Calculated properties

DFT (PBEsol) predicts that A-type NiSi2/Si at a doping level of 3 × 10²⁰/cm³ has a work of separation of 2.60 J/m² and a Fermi level's depth in the slab's own bands of 0.00 eV.
DFT (PBE) gives MoC on 1.8 nm HfO2 and 0.4 nm SiO2, cap plane with 1 Sc, oxygen plane with 3 N a work of separation of 6.90 J/m².